Calculations on an adlayer of cymene on Ru(0001) (1.59 nm² cell, cymene: p-cymene) with r²SCAN+rVV10//rev-vdW-DF2 (remark: not checked against measurements; a forced packing, past saturation) yield a mean adsorption energy per adsorbate (negative if bound) (2.5 per nm²) of -1.72 eV.